Ba2ZnOsO6 [Fm-3m] was studied in r²SCAN, where its maximum on-site magnetic moment equals 0.89 μB, its saturation magnetisation μ_0M_s equals 0.18 T, its absolute spin polarisation at the Fermi level equals 100 % and its magnetic energy difference ΔE = E_other − E_FM (lowest-energy other order) equals 23 meV per magnetic atom.

Within r²SCAN, MnCo₃Ge₂ [P3̄m1] is found to have a maximum on-site magnetic moment of 3.34 μB, a saturation magnetisation μ_0M_s of 1.03 T, an absolute spin polarisation at the Fermi level of 48 % and a magnetic energy difference ΔE = E_other − E_FM (lowest-energy other order) of 17 meV per magnetic atom.

Within r²SCAN, La₄Re₆O₁₉ [I23] is found to have a maximum on-site magnetic moment of 0.37 μB, a saturation magnetisation μ_0M_s of 0.00 T, an absolute spin polarisation at the Fermi level of 0.00 % and a magnetic energy difference ΔE = E_other − E_FM (lowest-energy other order) of -6 meV per magnetic atom.

Y₃WO₇ [Cmcm] was studied in r2SCAN+U (remark: the magnetic order is undecided), where its maximum on-site magnetic moment equals 0.45 μB, its saturation magnetisation μ_0M_s equals 0.08 T and its magnetic energy difference ΔE = E_other − E_FM (lowest-energy other order) equals 0.0 meV per magnetic atom.

Y₂CuGe₄O₁₂ [P1̄] was studied in r2SCAN+U (remark: the magnetic order is undecided), where its maximum on-site magnetic moment equals 0.74 μB, its saturation magnetisation μ_0M_s equals 0.05 T and its magnetic energy difference ΔE = E_other − E_FM (lowest-energy other order) equals 0.0 meV per magnetic atom.

pyrochlore Mn₂In₂O₇ was studied in r²SCAN, where its maximum on-site magnetic moment equals 2.55 μB, its saturation magnetisation μ_0M_s equals 0.61 T and its magnetic energy difference ΔE = E_other − E_FM (lowest-energy other order) equals 9 meV per magnetic atom.

Within r²SCAN, CaNi₄O₆ [Cmcm] is found to have a maximum on-site magnetic moment of 1.57 μB, a saturation magnetisation μ_0M_s of 0.00 T, an absolute spin polarisation at the Fermi level of 0.00 % and a magnetic energy difference ΔE = E_other − E_FM (lowest-energy other order) of -28 meV per magnetic atom.

Within r²SCAN, Heusler Ni2MnGe [Fm-3m] is found to have a maximum on-site magnetic moment of 3.68 μB, a saturation magnetisation μ_0M_s of 1.06 T, an absolute spin polarisation at the Fermi level of 21 % and a magnetic energy difference ΔE = E_other − E_FM (lowest-energy other order) of 83 meV per magnetic atom.

ScCrC₂ [P6₃/mmc] was studied in r²SCAN, where its maximum on-site magnetic moment equals 1.21 μB, its saturation magnetisation μ_0M_s equals 0.00 T, its absolute spin polarisation at the Fermi level equals 0.00 % and its magnetic energy difference ΔE = E_other − E_FM (lowest-energy other order) equals -72 meV per magnetic atom.

Within r2SCAN+rVV10, La₂Sb [I4/mmm] (remark: the magnetic order is undecided) is found to have a maximum on-site magnetic moment of 0.20 μB, a saturation magnetisation μ_0M_s of 0.10 T, an absolute spin polarisation at the Fermi level of 12 % and a magnetic energy difference ΔE = E_other − E_FM (lowest-energy other order) of 3 meV per magnetic atom.

Na₂CrF₄ [P2₁/c] was studied in r2SCAN+U (remark: the magnetic order is undecided), where its maximum on-site magnetic moment equals 3.09 μB, its saturation magnetisation μ_0M_s equals 0.53 T and its magnetic energy difference ΔE = E_other − E_FM (lowest-energy other order) equals 1 meV per magnetic atom.

Within r²SCAN, Sm₂Mn₂Fe₁₅ [R3̄m] (remark: 4f moments left out) is found to have a maximum on-site magnetic moment of 3.55 μB, a saturation magnetisation μ_0M_s of 1.94 T, an absolute spin polarisation at the Fermi level of 66 % and a magnetic energy difference ΔE = E_other − E_FM (lowest-energy other order) of 46 meV per magnetic atom.

Ni₂O₃ [R3̄c] was studied in r²SCAN, where its maximum on-site magnetic moment equals 0.94 μB, its saturation magnetisation μ_0M_s equals 0.52 T, its absolute spin polarisation at the Fermi level equals 100 % and its magnetic energy difference ΔE = E_other − E_FM (lowest-energy other order) equals 8 meV per magnetic atom.

Within r2SCAN+U, orthorhombic Gd₂TiO₅ (remark: the magnetic order is undecided) is found to have a maximum on-site magnetic moment of 6.87 μB, a saturation magnetisation μ_0M_s of 0.00 T and a magnetic energy difference ΔE = E_other − E_FM (lowest-energy other order) of -3 meV per magnetic atom.

Within r2SCAN+U, Cr(BF₄)F [C2/c] (remark: the magnetic order is undecided) is found to have a maximum on-site magnetic moment of 3.10 μB, a saturation magnetisation μ_0M_s of 0.49 T and a magnetic energy difference ΔE = E_other − E_FM (lowest-energy other order) of 0.0 meV per magnetic atom.

Within r2SCANh, Sc₆ReO₁₂ [R3̄] (remark: the magnetic order is undecided) is found to have a maximum on-site magnetic moment of 0.45 μB, a saturation magnetisation μ_0M_s of 0.00 T and a magnetic energy difference ΔE = E_other − E_FM (lowest-energy other order) of 0.0 meV per magnetic atom.

Mn2Fe3Ga3 [Pmmm] was studied in r²SCAN, where its maximum on-site magnetic moment equals 3.15 μB, its saturation magnetisation μ_0M_s equals 1.52 T, its absolute spin polarisation at the Fermi level equals 21 % and its magnetic energy difference ΔE = E_other − E_FM (lowest-energy other order) equals 29 meV per magnetic atom.

Within PBEsol, Ni₃Rh₅ [Cmmm] is found to have a maximum on-site magnetic moment of 0.60 μB, a saturation magnetisation μ_0M_s of 0.33 T, an absolute spin polarisation at the Fermi level of 0.00 % and a magnetic energy difference ΔE = E_other − E_FM (lowest-energy other order) of 7 meV per magnetic atom.

Within r2SCAN+rVV10, Co2TeSeBr2 [Pmm2] is found to have a maximum on-site magnetic moment of 0.56 μB, a saturation magnetisation μ_0M_s of 0.00 T, an absolute spin polarisation at the Fermi level of 0.00 % and a magnetic energy difference ΔE = E_other − E_FM (lowest-energy other order) of -12 meV per magnetic atom.

Within r²SCAN, LaCd2 [P6/mmm] (remark: the magnetic order is undecided) is found to have a maximum on-site magnetic moment of 0.13 μB, a saturation magnetisation μ_0M_s of 0.04 T, an absolute spin polarisation at the Fermi level of 19 % and a magnetic energy difference ΔE = E_other − E_FM (lowest-energy other order) of 3 meV per magnetic atom.

UNi4P2 [P42/mnm] was studied in r²SCAN, where its maximum on-site magnetic moment equals 1.80 μB, its saturation magnetisation μ_0M_s equals 0.00 T, its absolute spin polarisation at the Fermi level equals 0.00 % and its magnetic energy difference ΔE = E_other − E_FM (lowest-energy other order) equals -30 meV per magnetic atom.

Ba2SrY2Cu2PtO10 [C2/m] was studied in r2SCAN+U, where its maximum on-site magnetic moment equals 0.64 μB, its saturation magnetisation μ_0M_s equals 0.00 T and its magnetic energy difference ΔE = E_other − E_FM (lowest-energy other order) equals -3 meV per magnetic atom.

ScZr₂Bi [I4̄] was studied in r²SCAN (remark: the magnetic order is undecided), where its maximum on-site magnetic moment equals 0.18 μB, its saturation magnetisation μ_0M_s equals 0.05 T, its absolute spin polarisation at the Fermi level equals 22 % and its magnetic energy difference ΔE = E_other − E_FM (lowest-energy other order) equals 2 meV per magnetic atom.

Cu₃TiO₄ [P2/m] was studied in r2SCAN+U, where its maximum on-site magnetic moment equals 0.69 μB, its saturation magnetisation μ_0M_s equals 0.00 T and its magnetic energy difference ΔE = E_other − E_FM (lowest-energy other order) equals -2 meV per magnetic atom.